{"formula": "Ga3VZn3", "sg": "R-3m, #166", "xc": "PET-MAD-S 1.6 (machine-learned potential)", "formation energy [eV per atom]": -0.1}
{"formula": "kotulskite (PdTe)", "sg": "P63/mmc", "xc": "r²SCAN+SOC", "remark": "doubtful", "density of states within about 0.4 eV of the Fermi level [states/eV per atom]": 0.445}
{"formula": "In2Sc3Se6(010) slab", "sg": "C2/m, #12", "case": "11.5 Å film", "xc": "r²SCAN+SOC", "remark": "doubtful: it includes the strain energy of another functional's geometry", "surface energy [J/m²]": 0.7}
{"formula": "Al6Fe5Ni(010) slab", "sg": "Cmmm, #65", "case": "6.0 Å film", "xc": "PBEsol+SOC", "magnetic moment [μB per atom]": 0.7}
{"formula": "NiAs-type ScTe", "sg": "P63/mmc", "case": "Ti substituting for Sc, 1 in 18", "xc": "DFT-r2SCAN", "substitution energy [eV]": 1.1}
{"formula": "BaO6PdSb", "sg": "P312, #149", "xc": "DFT-r2SCAN", "density of states within about 0.2 eV of the Fermi level [states/eV per atom]": 0.778, "shear modulus (Hill average) [GPa]": 35.81, "Young's modulus (Hill average) [GPa]": 95.39, "elastic constant C11 [GPa]": 183.3, "elastic constant C12 [GPa]": 98.98, "elastic constant C13 [GPa]": 56.53}
{"formula": "MgPSe3", "sg": "R-3, #148", "case": "ultrathin sheet, 1 layer", "xc": "PET-OMat-S+D3(BJ) (machine-learned potential)", "cleavage energy [J/m²]": 0.3}
{"formula": "AlIn17As18", "sg": "R3m", "xc": "DFT-HSE06", "theoretical widest gap near the Fermi level [eV]": 0.535, "theoretical gap between filled and empty levels [eV]": 0.535}
{"formula": "AlIn2N2P", "sg": "Imm2, #44", "xc": "vdW-DF-cx", "theoretical band gap [eV]": 0.0}
{"formula": "HfZrAg", "sg": "P4/mmm", "case": "(110) surface, 9.0 Å film", "xc": "DFT-HSE06", "remark": "doubtful: it includes the strain energy of another functional's geometry", "surface energy [J/m²]": 2.0}
{"formula": "Zr2RuPt3Si4", "sg": "P-4m2", "case": "Sc substituting for Zr, 1 in 8", "xc": "DFT-HSE06", "substitution energy [eV]": 0.1}
{"formula": "pyrite-type O2Sn", "sg": "Pa-3, #205", "case": "Ta atom occupying a Sn lattice site (Ta_Sn), 1 in 8", "xc": "DFT-PBEsol", "theoretical widest gap near the Fermi level [eV]": 1.132, "theoretical gap between filled and empty levels [eV]": 0.000, "lab value": "undoped O2Sn (rutile, P42/mnm): band gap = 3.54 eV (298 K, direct)"}
{"formula": "Ca2SrZn2(100) slab", "sg": "Cmmm, #65", "case": "8.8 Å film", "xc": "PBEsol+D3(BJ)", "remark": "doubtful", "density of states within about 0.2 eV of the Fermi level [states/eV per atom]": 0.938}
{"formula": "Ca3Ag2Al7", "sg": "R-3m", "case": "neutral Ca vacancy (16-fold site), 48-atom cell", "xc": "DFT-HSE06", "density of states within about 0.4 eV of the Fermi level [states/eV per atom]": 0.337}
{"formula": "GaHf2Si2", "sg": "C2/m, #12", "xc": "DFT-PBEsol", "density of states within about 0.4 eV of the Fermi level [states/eV per atom]": 0.399}
{"formula": "AuInSb(110) slab", "sg": "F-43m, #216", "case": "4.7 Å film", "xc": "WC", "density of states within about 0.2 eV of the Fermi level [states/eV per atom]": 0.441}